Simulation summary

With DFT-r2SCAN, we obtain for CaLu2Rh2GeSi2 [Cmc2_1] a bulk modulus B of 106 GPa.

With r2SCAN+rVV10, we obtain for TaOBr3 [C2/m] a bulk modulus B of 26 GPa.

With DFT-r2SCAN, we obtain for In14WN16 [Pmn2_1] a bulk modulus B of 126 GPa.

With DFT-r2SCAN, we obtain for TaPt [P4/nmm] a bulk modulus B of 249 GPa.

With DFT-r2SCAN, we obtain for Hf3Pt2CuIn2Sb [I-4m2] a bulk modulus B of 135 GPa.

With DFT-r2SCAN, we obtain for Hf2TiO6 [Pbcn] a bulk modulus B of 170 GPa.

Calculations on Y2AlThN4H [I4/mcm] with DFT-r2SCAN yield a bulk modulus B of 176 GPa.

With DFT-r2SCAN, we obtain for KSc17Se25 [Cm] a bulk modulus B of 24 GPa.